First-principles data

rhombohedral Ta2Mo2O11 (space group No. 166)
functional: r2SCAN+D4
formation energy: -2.58 eV per atom

trigonal LiSb4Te7 (space group No. 164), wavelength: 750, thickness: 10
functional: r2SCAN+rVV10, for the best-conducting or the mean polarisation
remark: above a zero of ε1 at 0.18 eV that is too damped to count
energy of the lowest plasmon for the best-conducting or the mean polarisation: 16.35 eV

monoclinic NiTeO4 (space group No. 13), temperature: 300
functional: DFT-r2SCAN
share of the heat-carrying phonons' scattering that is by four-phonon collisions at 300 K by the Boltzmann equation in r2SCAN: 2.9 %
free path beyond which half of the heat is carried at 300 K by the Boltzmann equation in r2SCAN: 60.4 nm

Ba2InO3Cl (space group P4/nmm)
functional: DFT-HSE06
calculated band gap: 3.40 eV

rhombohedral Bi2GeTe4 (space group No. 166)
functional: vdW-DF3-opt2
net magnetic moment: 0.00 μB per atom

tetragonal SrTi2Nb2O6 (110) surface (space group No. 123)
functional: DFT-r2SCAN
work function: 3.24 eV

monoclinic Y2AgAl3 (space group No. 8)
functional: G0W0 from r2SCAN
lifetime of electrons at 2 eV by G0W0: 6.0 fs
inelastic mean free path of electrons at 2 eV by G0W0: 2.1 nm
inelastic mean free path of electrons at 5 eV by G0W0: 0.6 nm
lifetime of holes at 2 eV by G0W0: 4.1 fs
inelastic mean free path of holes at 2 eV by G0W0: 2.1 nm

Na2GeS3 (space group P21/c)
functional: Boltzmann equation in r2SCAN+rVV10
share of the lattice thermal conductivity that is tunnelling between modes at 300 K by the Boltzmann equation in r2SCAN: 21.25 %
ratio of the best direction's lattice thermal conductivity to the worst's at 300 K by the Boltzmann equation in r2SCAN: 1.74
lattice thermal conductivity in its worst direction at 300 K by the Boltzmann equation in r2SCAN: 0.84 W/(m K)
mean width of the phonons, as a share of their frequency, at 300 K by the Boltzmann equation in r2SCAN: 5.32 %
mean lattice thermal conductivity at 300 K by the Boltzmann equation in r2SCAN: 1.15 W/(m K)

monoclinic SrBiSe2F (space group No. 11)
functional: r2SCAN+rVV10
volume: 25.0 Å³ per atom

tetragonal MgHg4Te5 (space group No. 82)
functional: DFT-r2SCAN
density: 6.92 g/cm³
energy above competing phases: 10 meV/atom
cohesive energy: 1.85 eV/atom

HfZr2C2 (space group C2/m), (131) surface
functional: DFT-r2SCAN
surface energy: 1.93 J/m²

monoclinic CaZr4O9 (space group No. 12)
functional: DFT-HSE06
calculated band gap: 3.46 eV

orthorhombic Y2Se2S (space group No. 71), temperature: 300, mass of: S, mass: 127.6
functional: Boltzmann equation in r2SCAN, with S's mass set to 127.6
share of the lattice thermal conductivity that is tunnelling between modes at 300 K by the Boltzmann equation in r2SCAN, with one element's mass changed: 1.60 %
share of the heat-carrying phonons' scattering that is by four-phonon collisions at 300 K by the Boltzmann equation in r2SCAN, with one element's mass changed: 9.5 %
free path beyond which half of the heat is carried at 300 K by the Boltzmann equation in r2SCAN, with one element's mass changed: 29.0 nm
lattice thermal conductivity along a at 300 K by the Boltzmann equation in r2SCAN, with one element's mass changed: 9.15 W/(m K)
lattice thermal conductivity along b at 300 K by the Boltzmann equation in r2SCAN, with one element's mass changed: 7.60 W/(m K)
lattice thermal conductivity along c at 300 K by the Boltzmann equation in r2SCAN, with one element's mass changed: 3.92 W/(m K)

monoclinic SrAlTaO5 (space group No. 15)
functional: r2SCAN+rVV10
bulk modulus: 130 GPa

AgCuCdSiTe4 (space group I-4)
functional: DFT-r2SCAN
density: 5.76 g/cm³
energy above competing phases: 10 meV/atom
cohesive energy: 2.92 eV/atom

BeAl2SiN4 (space group I-42m)
functional: DFT-HSE06
lattice thermal conductivity along a at 300 K by the Boltzmann equation in HSE06: 107.64 W/(m K)
lattice thermal conductivity along b at 300 K by the Boltzmann equation in HSE06: 107.64 W/(m K)
lattice thermal conductivity along c at 300 K by the Boltzmann equation in HSE06: 126.63 W/(m K)
free path beyond which half of the heat is carried at 300 K by the Boltzmann equation in HSE06: 135.8 nm
mean lattice thermal conductivity with one isotope of each element at 300 K by the Boltzmann equation in HSE06: 115.16 W/(m K)
share of the heat-carrying phonons' scattering that is by four-phonon collisions at 300 K by the Boltzmann equation in HSE06: 2.4 %